DFT results

At the DFT-HSE06 level, N_O + H near the interface of amorphous SiO2 on amorphous InGaZnO4 (1.3 Å from interface 1 on the amorphous InGaZnO4 side) (remark: one site in one model; the passivant doesn't stay bonded at the defect; this method missed its lab check) shows an isotropic N-14 hyperfine coupling of the atom with the most spin (charge state +3) of 26.2 MHz.